Computed values

Formula; Method; Remark; Hopping diffusion barrier in the easiest direction [eV]; Barrier for exchange with a surface atom [eV]
a single W adatom on Ta(110) with Au in a quarter of its top layer; r²SCAN+rVV10; "not checked against measurements; the added element's arrangement is assumed"; 1.510; 1.077